First-principles data

amorphous InGaZnO4, O atom (neighbours Zn at 1.90 Å (which has 4 O), Zn at 1.93 Å (5 O), In at 2.05 Å (5 O)), defect-free, quenched sample 3, 1 eV broadening, energy scale calibrated to ZnO's measured peak by r2SCAN with half a core hole (remark: not checked against measurements; a learned potential made the glass) -> peak cross-section of the O K-edge absorption (1st of 4 peaks) 0.96 Mb, peak cross-section of the O K-edge absorption (2nd of 4 peaks) 0.96 Mb, peak cross-section of the O K-edge absorption (3rd of 4 peaks) 0.61 Mb, peak cross-section of the O K-edge absorption (4th of 4 peaks) 0.55 Mb